{"formula": "Ta4FeCo", "sg": "I422", "xc": "PBEsol", "average volume per atom [Å3/atom]": 15}
{"formula": "Al5N2P2As", "sg": "R3m", "case": "-3% strain along [1-100], no Poisson relaxation", "xc": "r2SCAN", "remark": "without LO-TO splitting", "top zone-centre optical mode [cm-1]": 734}
{"formula": "Ga2Al5P4Bi3", "sg": "R3m", "xc": "PET-OMat-S (machine-learned potential)", "remark": "without LO-TO splitting", "top zone-centre optical mode [cm-1]": 421}
{"formula": "ordered Mg0.5Zn0.5SiP2", "sg": "I-4", "xc": "r2SCAN", "average volume per atom [Å3/atom]": 20}